Calculated properties

Compound  Space group  Case  Method  Remark  Result
La3Rh2  R-3  -  HSE06  -  DOS within ~0.4 eV of E$_F$ 0.646 states/eV per atom
FrK2As  Fm-3m  (110) surface, 5.9 Å film  mBEEF  doubtful: it includes the strain energy of another functional's geometry  surface energy σ 0.1 J/m2